Calculated properties

Task: estimate the DFT-PBEsol result for the MnAu₂Ag₆ (0 0 1) surface in C2/m (18.1 Å thick layer).
Answer: work function 4.50 eV